Simulation summary

formula  symmetry  case  functional  result
trigonal cadmium lead sulfide Cd$_{2}$PbS$_{3}$  P$\bar{3}$m1  in the unit cell of Mg$_{2}$PbS$_{3}$  HSE06 hybrid DFT  computed minimum direct band gap 2.255 eV
tetragonal intermetallic Ni$_{3}$Au$_{4}$  I4/mmm  -  OFR2  computed band gap E$_{g}$ 0.00 eV
monoclinic lithium yttrium bromide LiYBr$_{4}$  P2/m  uniaxial [010] strain of +1%  HSEsol  computed band gap E$_{g}$ 4.26 eV
In6AlSb7  R3m  -1% uniaxial strain along [0001]  DFT (PBEsol)  E$_{strain}$ 0.755 meV per atom; axial stress under uniaxial loading (tensile positive) -0.698 GPa
tetragonal scandium silver silicide ScAgSi$_{2}$  P4/nmm  -  LAK  computed band gap E$_{g}$ 0.00 eV
triclinic arsenic sulfoiodide  P$\bar{1}$  -  HSE06+D3(BJ)  computed band gap E$_{g}$ 1.95 eV
trigonal TaSn$_{2}$SSe$_{5}$  P3m1  -  HSE06+D3(BJ)  density of states within about 0.2 eV of the Fermi energy 0.205 states/eV per atom
trigonal Ga$_{2}$Al$_{4}$P$_{3}$As$_{3}$  P3m1  -  GAM  computed band gap E$_{g}$ 1.41 eV